HSE06+D3 run on C10H4N2S2 in #2, -0.5% biaxial strain in the (010) plane (remark: doubtful) finished: average electron effective mass = 2.25 m_e
rVV10 run on C4H5NO4S in #2 (remark: doubtful) finished: average electron effective mass = 2.92 m_e